DFT results

compound, case, functional, remark, O 1s BE shift vs. mean O BE of the defect-free film [eV]
amorphous In-Zn oxide (In:Zn = 5:1), "O atom (of a hydroxyl; neighbours Zn at 2.17 Å (which has 4 O), In at 2.20 Å (5 O), In at 2.34 Å (3 O); H at 1.009 Å; 1.01 Å from the defect) at interstitial H (charge -1; as a hydroxyl; nearest metals Zn at 2.2 Å, In at 2.4 Å, In at 2.5 Å, In at 2.7 Å and In at 3.1 Å)", r2SCAN ΔSCF, "a learned potential made the glass; the structure isn't a minimum in HSE06; it may ionize in a larger cell; metals trap two of the electrons, and in HSE06 such forms are almost never as stable as charge +1; includes a lasting rearrangement of the glass; without the cell's charged background, about 0.2 eV higher per unit of positive charge", 1.23